DFT results

Crystal, Space group, Theory, Remark, Result
MnSrGeO5, P212121, r²SCAN+U, the magnetic order is undecided, largest atomic moment 2.62 μB; magnetisation 0.38 T; lead of parallel spins over the best other order 0.0 meV per magnetic atom
Al2AgCr, P4/nmm, r2SCAN, -, density 5.64 g/cm³; energy above competing phases 142 meV/atom; cohesive energy 3.41 eV/atom; states at Fermi level 0.44 per eV per atom